Calculated properties

Hg2SnSiAs4 [No. 82]; PBEsol; calculated Eg: 0.0 eV
Ru2ZnAl3(101) surface [No. 123], slab thickness = 11.7 Å; r²SCAN-L; calculated Eg: 0.0 eV
Ta3NbN5 [No. 8]; PBEsol; calculated Eg: 0.0 eV
Ga5AlP4As2 [Cm], (010) surface, 17.5 Å film; HSE06; calculated Eg: 1.7 eV
Ca5Ag4Zn, (101)-oriented slab, around 7 Å thick, {510} surface in the parent cubic setting, substitutional Au on the outermost Ag sites; HSE06; calculated Eg: 0.0 eV
Pd5Au(100) surface [No. 12], slab thickness = 6.8 Å; HSE06; calculated Eg: 0.0 eV
CdSiAsP [No. 24]; r2SCAN; calculated Eg: 1.5 eV
Ra2TeH2 [No. 139]; r²SCAN0; calculated Eg: 3.5 eV